With PBEsol, we obtain for α-Ga2O3 a theoretical E_gap of 2.71 eV. In the lab, Ga2O3 (R-3c) shows a band gap of 5.1 eV (α, corundum).